At the PBEsol+SOC level, UPt(001) (space group Cmcm, No. 63) (9.9 Å thick layer) shows a γ$_{surf}$ of 1.7 J/m².
According to r2SCAN, CoPtCu(110) (space group P4mm, No. 99) (3.8 Å thick layer) has a γ$_{surf}$ of 2.0 J/m².
According to HSE03, La$_{2}$Au(001) (space group Pnma, No. 62) (4.7 Å thick layer) (remark: doubtful: it includes the strain energy of another functional's geometry) has a γ$_{surf}$ of 0.7 J/m².
At the PET-OMAD-S (machine-learned potential) level, PbSnSe$_{2}$(001) (space group Cmmm, No. 65) (15.1 Å thick layer) shows a γ$_{surf}$ of 0.2 J/m².